Computed values

Task: estimate the PET-OMat-S (machine-learned potential) result for silver tetrachloroaluminate [P-42c, tetragonal].
Answer: formation energy -1.40 eV/atom

Q: What does r²SCAN+D3(BJ) give for ordered InSe0.25S0.75 [P-3m1, trigonal] (P-3m1 site ordering, fraction of unlike pairs = 0%)?
A: The formation energy is -0.72 eV/atom.